Computed values

r²SCAN gives the Ta-Pt compound Ta8Pt in Fmmm, No. 69 a mean Bader charge (Ta) of 0.23 e and a mean Bader charge (Pt) of -1.82 e.
r²SCAN predicts that ordered Rb0.25Li0.75ZnF3 in Im-3, No. 204 has a mean Bader charge (Rb) of 0.89 e, a mean Bader charge (Li) of 0.93 e, a mean Bader charge (Zn) of 1.51 e and a mean Bader charge (F) of -0.81 e.
r²SCAN predicts that Ag5F8 in C2/m has a mean Bader charge (Ag) of 1.07 e and a mean Bader charge (F) of -0.67 e.
r²SCAN gives the Ba-Ir-Au-Ga compound BaIrAuGa2 in P4/mmm, No. 123 a mean Bader charge (Ba) of 1.35 e, a mean Bader charge (Ir) of -1.15 e, a mean Bader charge (Au) of -0.69 e and a mean Bader charge (Ga) of 0.24 e.